Computed values

Task: estimate the WC result for the (11-20) surface of rhombohedral intermetallic Ca2NiCu (R3m) (d_slab = 6.1 Å).
Answer: E_vac − EF 2.68 eV

Q: What does HSE06 give for orthorhombic intermetallic Hf3Co2CuAu2 (Ama2) (remark: doubtful: it includes the strain energy of another functional's geometry)?
A: The Hf3Co2Au3–Hf3Co2Cu3 mixing energy (P-62m endmembers as reference) is -12.87 meV atom⁻¹.

Task: estimate the PBEsol result for the (100) surface of Tl4InBr5 (I4/m) (20.7 Å film).
Answer: calculated band-gap energy 1.76 eV

Task: estimate the PBEsol result for the (010) surface of Pt6Ni5Si (Cmmm) (11.5 Å film).
Answer: E_vac − EF 5.35 eV

Q: What does r²SCAN give for MnGaGe (P4/nmm)?
A: The average volume per atom is 15.8 Å^3/atom.

Q: What does r²SCAN+D3(BJ) give for neutral antisite Te on the Se sublattice (6-fold site) in monoclinic Sb6Se2Te7 (Cm) (supercell of 45 atoms)?
A: The calculated largest gap near EF is 0.282 eV and the calculated E_LUMO − E_HOMO is 0.282 eV.

Q: What does r²SCAN give for the (010) surface of monoclinic Mg6S5Se (C2/m) (d_slab = 5.5 Å)?
A: The CBM depth below vacuum is 3.62 eV.

Q: What does HISS give for the (100) surface of tetragonal Cs2GeCl5Br (I4mm) (d_slab = 3.7 Å) (remark: doubtful: it includes the strain energy of another functional's geometry)?
A: The specific surface energy is 0.12 J m-2.

Task: estimate the r²SCAN result for a Pt substitutional on Co in orthorhombic intermetallic Y2Co2Zn (Immm) (site fraction 1/12).
Answer: electronic density of states near the Fermi level (within about 0.4 eV) 0.718 states/eV per atom, spin polarization near the Fermi level -22.38 %, cell spin magnetic moment 6.208 μ_B and largest local spin magnetic moment μ_spin 1.355 μ_B

Task: estimate the r²SCAN result for a Ba substitutional on Na in tetragonal KNa2VO4 (potassium sodium vanadium oxide) (I-42m) (site fraction 1/8).
Answer: cell spin magnetic moment 1 μ_B and largest local spin magnetic moment μ_spin 0.202 μ_B

Q: What does r²SCAN give for an As substitutional on Si (6-fold site) in trigonal Hf2Ni12Si7 (hafnium nickel silicide) (P-3) (site fraction 1/14)?
A: The substitution energy E_sub is 0.41 eV.

Task: estimate the PET-OMAD-S (machine-learned potential) result for the (100) surface of monoclinic CdHg2Zn2Te5 (cadmium mercury zinc telluride) (C2) (d_slab = 5.0 Å).
Answer: specific surface energy 0.32 J m-2

Task: estimate the TASK result for a 2D form of orthorhombic GaAlSe3 (gallium aluminum selenide) (Cmc21) (N = 2 layers).
Answer: CBM depth below vacuum 3.28 eV

Q: What does r²SCAN+D3(BJ) give for triclinic SnGeS2SeTe (P1)?
A: The average volume per atom is 25.0 Å^3/atom.

Task: estimate the r²SCAN+D3(BJ)-ATM result for the (010) surface of CdSnAsSb (Cc) (17.9 Å film).
Answer: calculated lowest direct bandgap 0.597 eV

Task: estimate the LDA result for a Ge substitutional on Cu in tetragonal intermetallic Pt2CuAl (P4/mmm) (site fraction 1/8).
Answer: electronic density of states near the Fermi level (within about 0.4 eV) 0.235 states/eV per atom